{"formula": "ScPtGa", "sg": "Pnma", "xc": "r2SCAN + spin-orbit coupling + Boltzmann transport", "remark": "the same calculation in r2SCAN missed its lab check", "ρph along the a axis at 373 K [μΩ cm]": 30.3, "ρph along the b axis at 373 K [μΩ cm]": 37.9, "c-axis phonon-limited resistivity at 373 K [μΩ cm]": 65.1, "ρph,avg at 373 K (average over directions) [μΩ cm]": 40.2}